formula	space group	theory	softest optical mode frequency at q = 0 (negative if unstable) [cm^-1]
Hg2Zn2STe2Se	Pm	DFT-PBEsol	18.55